[r2SCAN+rVV10] H-saturated Si(100)-2×1 (two H per dimer, one on each Si), reaction Si-H* + Al(NMe2)3 → Si-Al(NMe2)2* + HNMe2 (ligand exchange on a hydrogen-ended surface), calculated in a cell of 1.18 square nanometers: zero-point correction to the activation barrier (from the adsorbed state) = -0.03 eV, zero-point correction to the transition-state energy (relative to the separated reactants) = -0.04 eV, zero-point correction to the adsorption energy before reaction = -0.01 eV, zero-point correction to the reaction energy (from the separated reactants to the separated products) = 0.07 eV
[r2SCAN+rVV10] Ge(110), with one H on each top Ge atom, etch step (*Ge)(*GeH)2GeH + NH3(g) → (*GeH)2GeH(NH2) + *GeH (NH3 breaking the Ge-Ge back bond), 1.36 nm² cell: zero-point correction to the activation barrier (from the adsorbed state) = -0.10 eV, zero-point correction to the transition-state energy (relative to the separated reactants) = -0.07 eV, zero-point correction to the adsorption energy before reaction = 0.03 eV, zero-point correction to the reaction energy (from the separated reactants to the product) = -0.05 eV